First-principles data

Formula, Case, Functional, Remark, Quadrupole coupling C_Q of ¹⁷O [MHz]
amorphous InGaZnO4 (cooled at 270 K/ps), "O atom (bonded to 1 In, 1 Ga and 1 Zn at 1.84 to 2.13 Å) (the lower in coupling of 2 such), defect-free, quenched sample 5", r2SCAN with semicore states, such values missed their lab check; a learned potential made the glass, 4.97